Computed values

compound, space group, system, method, result
As4S5, "P2_1/m, monoclinic", -, "PBEsol, with HSE06's band energies", "acoustic phonons' share of the holes' resistance, to the nearest 5% 20 %; momentum relaxation time of holes 7 fs; hole mobility from full matrix elements, along the best axis 10 cm²/(V s); size of the Seebeck coefficient with 10¹⁸ holes per cm³, by that model 580 μV/K; holes' density-of-states mass on HSE06's bands 3.16 mₑ; weighted hole mobility, the mobility times the density-of-states mass to the power 3/2 37 cm²/(V s)"
Bi2TeSe2, "P-3m1, trigonal", carriers: holes, "PBEsol, with HSE06's band energies", "acoustic phonons' share of the holes' resistance, to the nearest 5% 5 %; holes' density-of-states mass on HSE06's bands 2.28 mₑ"
delafossite InCuO2, "R-3m, rhombohedral", carriers: holes, "PBEsol, with HSE06's band energies", "acoustic phonons' share of the holes' resistance, to the nearest 5% 10 %; holes' density-of-states mass on HSE06's bands 9.72 mₑ"
Ge3Si, P-4m2, -, "PBEsol, with HSE06's band energies", "acoustic phonons' share of the holes' resistance, to the nearest 5% 40 %; momentum relaxation time of holes 330 fs; hole mobility along c, where the crystal is tetragonal, trigonal or hexagonal 1800 cm²/(V s); hole mobility from full matrix elements, along the best axis 1900 cm²/(V s); size of the Seebeck coefficient with 10¹⁸ holes per cm³, by that model 320 μV/K; holes' density-of-states mass on HSE06's bands 0.34 mₑ"
Be3ZnTe4, "I-42m, tetragonal", carriers: holes, "PBEsol, with HSE06's band energies", "acoustic phonons' share of the holes' resistance, to the nearest 5% 10 %; holes' density-of-states mass on HSE06's bands 0.47 mₑ"
Ga2AlP3, P63mc, carriers: holes, "PBEsol, with HSE06's band energies", "acoustic phonons' share of the holes' resistance, to the nearest 5% 10 %; holes' density-of-states mass on HSE06's bands 0.78 mₑ"
chalcopyrite GaCuTe2, -, carriers: holes, "PBEsol, with HSE06's band energies", "acoustic phonons' share of the holes' resistance, to the nearest 5% 10 %; holes' density-of-states mass on HSE06's bands 0.40 mₑ"
diamond cubic Si, Fd-3m, -, "PBEsol, with HSE06's band energies", "acoustic phonons' share of the holes' resistance, to the nearest 5% 50 %; momentum relaxation time of holes 130 fs; hole mobility from full matrix elements, along the best axis 600 cm²/(V s); size of the Seebeck coefficient with 10¹⁸ holes per cm³, by that model 430 μV/K; holes' density-of-states mass on HSE06's bands 0.86 mₑ; weighted hole mobility, the mobility times the density-of-states mass to the power 3/2 480 cm²/(V s)"
VBO4, "I4_1/amd, tetragonal", carriers: holes, "PBEsol, with HSE06's band energies", "acoustic phonons' share of the holes' resistance, to the nearest 5% 5 %; holes' density-of-states mass on HSE06's bands 3.19 mₑ"
Be3CdSe4, "I-42m, tetragonal", carriers: holes, "PBEsol, with HSE06's band energies", "acoustic phonons' share of the holes' resistance, to the nearest 5% 0.00 %; holes' density-of-states mass on HSE06's bands 0.45 mₑ"
2H beta-GaSe, -, carriers: holes, "PBEsol, with HSE06's band energies", "acoustic phonons' share of the holes' resistance, to the nearest 5% 10 %; holes' density-of-states mass on HSE06's bands 0.67 mₑ"
Li2BaSiSe4, I-42m, carriers: holes, "PBEsol, with HSE06's band energies", "acoustic phonons' share of the holes' resistance, to the nearest 5% 0.00 %; holes' density-of-states mass on HSE06's bands 0.74 mₑ"
GaSiAsSe, "P-6m2, hexagonal", -, "PBEsol, with HSE06's band energies", "acoustic phonons' share of the holes' resistance, to the nearest 5% 15 %; momentum relaxation time of holes 57 fs; hole mobility along c, where the crystal is tetragonal, trigonal or hexagonal 630 cm²/(V s); hole mobility from full matrix elements, along the best axis 630 cm²/(V s); size of the Seebeck coefficient with 10¹⁸ holes per cm³, by that model 350 μV/K; holes' density-of-states mass on HSE06's bands 0.47 mₑ"
MoSe2, P63/mmc, carriers: holes, "PBEsol, with HSE06's band energies", "acoustic phonons' share of the holes' resistance, to the nearest 5% 55 %; holes' density-of-states mass on HSE06's bands 0.80 mₑ"
WSeS, "P-3m1, trigonal", -, "PBEsol, with HSE06's band energies", "acoustic phonons' share of the holes' resistance, to the nearest 5% 40 %; momentum relaxation time of holes 130 fs; hole mobility along c, where the crystal is tetragonal, trigonal or hexagonal 140 cm²/(V s); hole mobility from full matrix elements, along the best axis 460 cm²/(V s); size of the Seebeck coefficient with 10¹⁸ holes per cm³, by that model 380 μV/K; holes' density-of-states mass on HSE06's bands 0.67 mₑ"
CdTe, -, -, "PBEsol, with HSE06's band energies", "acoustic phonons' share of the holes' resistance, to the nearest 5% 10 %; momentum relaxation time of holes 33 fs; hole mobility from full matrix elements, along the best axis 110 cm²/(V s); size of the Seebeck coefficient with 10¹⁸ holes per cm³, by that model 450 μV/K; holes' density-of-states mass on HSE06's bands 0.79 mₑ; weighted hole mobility, the mobility times the density-of-states mass to the power 3/2 77 cm²/(V s)"
BAs, "P4_2/mnm, tetragonal", carriers: holes, "PBEsol, with HSE06's band energies", "acoustic phonons' share of the holes' resistance, to the nearest 5% 40 %; holes' density-of-states mass on HSE06's bands 0.36 mₑ"
AgAl3Sb2Te2, P-4m2, carriers: holes, "PBEsol, with HSE06's band energies", "acoustic phonons' share of the holes' resistance, to the nearest 5% 5 %; holes' density-of-states mass on HSE06's bands 0.36 mₑ"
chalcopyrite BeSiN2, "I-42d, tetragonal", carriers: holes, "PBEsol, with HSE06's band energies", "acoustic phonons' share of the holes' resistance, to the nearest 5% 35 %; holes' density-of-states mass on HSE06's bands 4.06 mₑ"
AgAlSeS, Cc, -, "PBEsol, with HSE06's band energies", "acoustic phonons' share of the holes' resistance, to the nearest 5% 5 %; momentum relaxation time of holes 10 fs; hole mobility from full matrix elements, along the best axis 25 cm²/(V s); size of the Seebeck coefficient with 10¹⁸ holes per cm³, by that model 580 μV/K; holes' density-of-states mass on HSE06's bands 2.48 mₑ; weighted hole mobility, the mobility times the density-of-states mass to the power 3/2 56 cm²/(V s)"
Zn5OS4, I-4, carriers: holes, "PBEsol, with HSE06's band energies", "acoustic phonons' share of the holes' resistance, to the nearest 5% 10 %; holes' density-of-states mass on HSE06's bands 1.52 mₑ"
YS2, "C2/m, monoclinic", -, "PBEsol, with HSE06's band energies", "acoustic phonons' share of the holes' resistance, to the nearest 5% 10 %; momentum relaxation time of holes 9 fs; hole mobility from full matrix elements, along the best axis 23 cm²/(V s); size of the Seebeck coefficient with 10¹⁸ holes per cm³, by that model 550 μV/K; holes' density-of-states mass on HSE06's bands 2.89 mₑ; weighted hole mobility, the mobility times the density-of-states mass to the power 3/2 62 cm²/(V s)"
Be5CdSe6, "P31m, trigonal", carriers: holes, "PBEsol, with HSE06's band energies", "acoustic phonons' share of the holes' resistance, to the nearest 5% 5 %; holes' density-of-states mass on HSE06's bands 0.55 mₑ"
chalcopyrite BeGeN2, -, carriers: holes, "PBEsol, with HSE06's band energies", "acoustic phonons' share of the holes' resistance, to the nearest 5% 25 %; holes' density-of-states mass on HSE06's bands 1.73 mₑ"